Formula  Space group  System  Functional  Remark  Result
ordered Hf0.5Zr0.5O2  No. 7  Hf-site Si neighboring the O self-interstitial, polar orthorhombic phase, Hf and Zr in alternate (001) planes, charge -1, spin 1/2, about C1 symmetry, nucleus: Hf with 7 O at 2.04 to 2.22 Å, 3.42 Å from the atom with the most spin  HSE  this charge is never the stable one; the isotropic part lacks core polarization  Hf-177 isotropic HFCC -9.28 MHz; dipolar ¹⁷⁷Hf hyperfine coupling constant T (A∥ = a_iso + 2T) 1.19 MHz
reaction Co(Me-amd)2* → Co(CH3NC(CH2)NCH3)(Me-amd)* + H* on Si-terminated CoSi2(111) precovered with 16.1 Si per nm²  -  1.49 nm² cell, Me-amd: N,N'-dimethylacetamidinate  optB88-vdW//rev-vdW-DF2  the same calculation in rev-vdW-DF2 missed its lab check on clean surfaces' barriers  activation barrier relative to the adsorbed reactant 1.41 eV; saddle-point energy with respect to the gaseous reactant -2.53 eV
loss of one H atom from adsorbed CH3CH2I to the Mo(110) surface, leaving CH3CHI* and H*, at an oxygen precoverage of 10.7 atoms per nm²  -  1.12 nm² cell  optB88-vdW//rev-vdW-DF2  the same calculation in rev-vdW-DF2 missed its lab check on clean surfaces' barriers; the layer has a lower arrangement that the search missed; the layer rearranges into a higher form than its reference, and a lower one may exist; the clean surface's value is doubtful; further bonds break past the saddle  change in transition-state energy from the clean surface, with both energies relative to the gas 0.99 eV
elementary step Si3H8* + Br* → SiH3SiH2SiH2* + HBr* on HfSi(210) with Si termination (b < c < a setting)  -  -  r²SCAN+rVV10//rev-vdW-DF2  not checked against measurements; an adsorbate has partly split  Δ_rE for separately adsorbed species 1.24 eV
HCOOH* → HCO* + OH* on the Ir(111) surface with 1.9 (Cp) nm⁻² preadsorbed  -  1.61 nm² cell  r²SCAN+rVV10//rev-vdW-DF2  the same calculation in rev-vdW-DF2 missed its lab check on clean surfaces' barriers; the layer has a lower arrangement that the search missed; the clean surface's cell may differ in width  change in transition-state energy from the clean surface, with both energies relative to the gas 0.05 eV
3C-carborundum  -  Si-site Al neighboring a C vacancy defect, 3C polytype, charge 0, spin 1/2, about Cs symmetry, nucleus: Al with 3 C at 1.96 to 1.97 Å, part of the defect, 3.1 Å from the atom with the most spin  DD-PBE0 on HSE06 geometries  -  aluminum-27 nuclear quadrupole coupling eQV_zz/h 22.4 MHz; spin-up minus spin-down electron count in the atom's Voronoi cell 0.026 electrons
bare Re(0001)  -  ordered monolayer of the amine C8H19N (R-NH2 → RNH2*, R = octyl), 4.36 molecules per nm², 2 per cell  BEEF-vdW on rev-vdW-DF2 geometries  not checked against measurements  average reaction energy per adsorbate (uncoated surface and gas as reference, negative = favourable) -1.04 eV; surface work function prior to functionalisation 5.23 eV
diamond cubic elemental silicon  No. 227  Se substitutional neighboring the Ni interstitial, net spin 0 μB at charge +2 and 1 μB at charge +1  DD-r²SCAN  -  generalized coordinate change ΔQ, charge states +2/+1 1.23 amu^½ Å; largest single-atom relaxation between charge states +2 and +1 0.14 Å
vanadium disilicide  No. 180  isolated [2-1-10] wire in vacuum, 1.17 nm in diameter,, 39 atoms per repeat, as V13Si26  RPBE on rescaled r²SCAN geometries  this method missed its lab check on elements' work functions; partly reconstructed from the ideal cut  workfunction ϕ 4.21 eV
wurtzite gallium(III) nitride  No. 186  Ga-site Cd, charge -1  r²SCAN + T-matrix  not checked against measurements; the defect's scattering is probably a little low; a charged defect's resonance can depend on the cell's size  lowest resonant phonon-scattering frequency, sharp or broad, from the scattering phase shifts 3.2 THz
pentatitanium trisilicide  No. 193  Ge interstitial  PBEsol on r²SCAN geometries  not checked against measurements; it pushes an atom of Si off its site  dissolution energy of Ge, referenced to bulk Ge -0.36 eV
amorphous In-Ga-Zn-O (In:Ga:Zn = 1:4:1)  -  metal atom (of those within 4 Å) whose 1s level changes most at an O vacancy (charge +2)  LAK ΔSCF on r²SCAN geometries  not checked against measurements; a learned potential made the glass; without the cell's charged background, about 0.2 eV higher per unit of positive charge; most sites include a lasting rearrangement of the glass  Ga 2p BE shift vs. the defect-free film's Ga mean (average of 21 Ga sites) 0.40 eV; min. ΔBE(Ga 2p) (21 Ga sites, vs. mean Ga BE of the defect-free film) -0.67 eV; Ga 2p core-level binding energy shift relative to the Ga average in the defect-free film (maximum over 21 sites where the atom is Ga) 1.34 eV; avg. ΔBE(Ga 2p) (16 sites bonded to 4 O, vs. mean Ga BE of the defect-free film) 0.40 eV; avg. ΔBE(Ga 2p) (4 sites bonded to 5 O, vs. mean Ga BE of the defect-free film) 0.15 eV; Zn 2p BE shift vs. the defect-free film's Zn mean (average of 8 Zn sites) 0.45 eV
hexagonal AlN (P63mc) in which Ge substitutes for 1.39% of the Al (dopant concentration 6.7×10²⁰ cm⁻³)  -  periodic array of neutral dopants, at the undoped r2SCAN lattice, no spin-orbit coupling  r²SCAN  not checked against measurements  mean energy of the majority-spin Ge p level in the conduction band (above the valence band edge) 5.67 eV; bottom of the majority-spin Ge p level in the conduction band (above the valence band edge) 5.60 eV; top of the majority-spin Ge p level in the conduction band (above the valence band edge) 5.73 eV; filling of the majority-spin Ge p level in the conduction band 0.0 %; share on Ge of the majority-spin Ge p level in the conduction band 28 %
α-Al2O3  R-3c  N on O's site next to interstitial Cu, charge 0, atom: Cu with 1 N at 1.92 Å, 5 O at 2.04 to 2.18 Å and 2 Al at 2.16 to 2.20 Å, part of the defect  r²SCAN ΔSCF  such values missed their lab check, which had only other elements  ΔE_B(Cu 2p) relative to Cu_Al (q = -2) 2.16 eV; Cu 2p initial-state CLS vs. Cu_Al (q = -2) 2.29 eV; Cu 2p XPS shift due to final-state effects (referenced to copper substituting for aluminum in the -2 charge state) -0.13 eV
beta-Ga2O3  C2/m  Ca on Ga's site next to Si on Ga's site, charge +1, spin 1/2, on the Ga site with 4 O at a mean 1.84 Å and the Ga site with 6 O at a mean 2.00 Å, about C1 symmetry, nucleus: O with 2 Ga at 1.91 to 2.06 Å and 1 Ca at 2.32 Å, with the most spin  DD-PBE0 on HSE06 geometries  -  a_iso(¹⁷O) -53.8 MHz; axial component of the ¹⁷O hyperfine tensor, (A∥ − A_iso)/2 -128 MHz; nuclear quadrupole coupling constant of ¹⁷O -14.5 MHz; spin-up minus spin-down electron count in the atom's Voronoi cell 0.869 electrons
unpassivated θ-TaN(0001) terminated by Ta  -  etch step CH3F(g) → CH3 (on 3 Ta) + F (on 3 Ta) (CH3F breaking its C-F bond), 0.89 nm² cell  transition-state theory on RPBE//r²SCAN+rVV10  not checked against measurements; a structure isn't fully relaxed; its electronic state is in doubt; the surface is metastable, as it has a lower form  log10 of the reaction rate per free site (s⁻¹) from the gas at 1 Torr and 25 °C -9.7; log10 of the reaction rate per free site (s⁻¹) from the gas at 1 Torr and 250 °C -4.0; log10 of the reaction rate per free site (s⁻¹) from the gas at 1 Torr and 600 °C -0.7
an O vacancy near the interface of amorphous SiO2 on β-Ga2O3(-201)  -  5.1 Å into the amorphous SiO2 from interface 1, total charge 0, reaction: Si-Si + H2O → Si-OH + H-Si  RPBE  one path at one site in one model; an end point may not be fully relaxed; not checked against measurements  initial-state energy relative to the isolated neutral site and gas-phase H2O 0.92 eV; transition-state energy relative to the isolated neutral site and gas-phase H2O 1.83 eV
hexagonal germanium oxide  -  Ge-site B, net spin 2 μB at charge +1 and 1 μB at charge 0, in a metastable form at charge +1  HISS  the same atoms are lower as another defect; from an extrapolated curve; such values missed their lab check  Franck–Condon energy E_FC in final charge state +1, from the ground-state geometry of initial charge state 0 1.38 eV; Huang–Rhys S of the final charge state +1 after a vertical transition at the geometry of charge state 0 39
amorphous In2O3  -  In atom (bonded to 6 O; 3.30 Å from the defect) at interstitial H (charge -1; as H on metal; nearest metals In at 1.8 Å, In at 2.0 Å, In at 2.9 Å, In at 3.1 Å and In at 3.1 Å)  LAK on r²SCAN geometries  such values missed their lab check, which had only other elements; a learned potential made the glass; usually not the lowest form at this charge; includes a lasting rearrangement of the glass  ¹¹⁵In NMR quadrupolar coupling parameter C_Q 165 MHz
dissociation of adsorbed N2H4 into 2 adsorbed NH2 on Ru(10-15) at an O precoverage of 8.9 nm⁻²  -  1.35 nm² cell  harmonic transition-state theory on rev-vdW-DF2  this method missed its lab check on clean surfaces' barriers; the layer rearranges into a higher form than its reference, and a lower one may exist; the search may have missed a lower arrangement of the layer; any barrier to entering the layer is left out  log₁₀ of the reaction probability per gas-surface collision at 300 °C, without blocking by the layer 0.0
gaseous Rh(iPr-amd)(C2H4)  -  name: (N,N'-diisopropylacetamidinato)(ethylene)rhodium  ωB97M-V without VV10//ωB97X-D3(BJ)  -  dipole moment μ 2.34 D
amorphous AlOF  -  ligand transfer F* + HBr → Br* + HF, which hands Br to a top Al atom (originally bonded to 4 F and 2 O), 1.39 nm² cell  RPBE//r²SCAN+rVV10  r2SCAN+rVV10 missed its lab check on barriers; a higher saddle may lie on the way; one site of one small amorphous model; the barrier may be largely the molecule's release from another site; the starting site has a lower form  forward activation barrier starting from the adsorbed reactant 0.63 eV; TS energy relative to separated reactants 0.82 eV; barrier for the reverse step, starting from the adsorbed products 0.02 eV; highest overall barrier between any state and a later state, with the desorption step counted 0.82 eV
interstitial H near the Al2O3/Si(001) interface  -  0.8 Å into the amorphous Al2O3 from interface 2, the lower (001) face of Si against Al2O3, bonded to 1 O at charge +1, bonded to 1 Si at charge -1  HISS  one site in one model; one charge is only metastable; the defect moves or rebonds away from this site; its depth differs with its charge; the same calculation in HSE06 missed its lab check  E(0/-1) − E_V, with E_V of Si -0.70 eV
amorphous In-Ga-Zn-O (In:Ga:Zn = 1:2:1)  -  nearest metal to an H on metal at an O vacancy holding one H (charge +1)  LAK ΔSCF on r²SCAN geometries  not checked against measurements; a learned potential made the glass; without the cell's charged background, about 0.2 eV higher per unit of positive charge; some sites include a lasting rearrangement of the glass  min. ΔBE(Zn 2p) (4 Zn sites, vs. mean Zn BE of the defect-free film) -0.29 eV; Zn 2p core-level binding energy shift relative to the Zn average in the defect-free film (maximum over 4 sites where the atom is Zn) 0.54 eV
amorphous In-Ga-Zn-O (In:Ga:Zn = 1:3:6)  -  O atom (bonded to 1 Ga and 3 Zn; 3.25 Å from the defect) at interstitial H (charge -1; as a hydroxyl; nearest metals Ga at 2.5 Å, Zn at 2.7 Å, Ga at 2.8 Å, Zn at 2.9 Å and In at 2.9 Å)  LAK on r²SCAN geometries  such values missed their lab check; a learned potential made the glass; metals trap two of the electrons, and in HSE06 such forms are almost never as stable as charge +1; includes a lasting rearrangement of the glass  nuclear quadrupole coupling constant C_Q of ¹⁷O -2.78 MHz
amorphous indium zinc oxide with an atomic In:Zn ratio of 2:1  -  O atom (bonded to 3 In and 1 Zn; 2.90 Å from the defect) at an O vacancy (charge 0; the missing O was bonded to 3 In; nearest metals In at 1.9 Å, In at 2.0 Å, In at 2.5 Å, Zn at 3.0 Å and Zn at 3.1 Å)  HSE06 on r²SCAN geometries  such values missed their lab check; a learned potential made the glass  nuclear quadrupole coupling constant C_Q of ¹⁷O 1.52 MHz
V_N–H pair near the Si3N4/GaN heterointerface on the polar faces  -  1.2 Å into the amorphous Si3N4 from interface 1, the Ga face, (0001), of GaN against Si3N4  r²SCAN  one site in one model; a metastable level in HSE06; the same calculation in HSE06 missed its lab check  energy of the +1/0 transition level relative to the valence-band edge of GaN 1.32 eV
PF(a) → F(a) + P(a) dissociation step on the Al-terminated NiAl(100) facet  -  -  r²SCAN+rVV10//rev-vdW-DF2  not checked against measurements  Δ_rE for separately adsorbed species -1.99 eV
the gas-phase ligand exchange MoBr4 + SiCl4 → MoBr3Cl + SiBrCl3  -  -  transition-state theory with Eckart tunneling on PBE0-D3(BJ)//ωB97X-D3(BJ)  not checked against measurements; a lower saddle may exist  log10 of the high-pressure-limit rate constant (cm³ molecule⁻¹ s⁻¹) at 100 °C -29.1; log10 of the high-pressure-limit rate constant (cm³ molecule⁻¹ s⁻¹) at 200 °C -26.0; log10 of the high-pressure-limit rate constant (cm³ molecule⁻¹ s⁻¹) at 300 °C -24.0; log10 of the high-pressure-limit rate constant (cm³ molecule⁻¹ s⁻¹) at 400 °C -22.6
gas-phase dissociative ionization e⁻ + S(NMe2)2 → S(NMe2)⁺ + NMe2 + 2 e⁻  -  -  B2GP-PLYP-D3(BJ)//ωB97X-D3(BJ)  not checked against measurements  thermochemical threshold at 0 K 9.69 eV
bulk GaP (F-43m) in which Si substitutes for 6.25% of the Ga (N_Si = 1.5×10²¹ cm⁻³)  -  periodic array of neutral dopants, at the undoped r2SCAN lattice, no spin-orbit coupling  r²SCAN  not checked against measurements; the sampled k-points may miss some valleys  electron Fermi energy (E_F − E_c) with the donors replaced by host atoms and their electrons compensated by jellium 0.313 eV
BN  F-43m  recoiling B atom, bonded to 4 N, 184-atom cell at 0 K, kicked along [-1 1 0.2], 43° from pointing at a bonded neighbour, on a line that passes 0.3 Å from the B atom 2.5 Å ahead, one trajectory after a recoil of 117 eV  r²SCAN  not checked against measurements  maximum potential energy along the trajectory relative to the perfect crystal 85.90 eV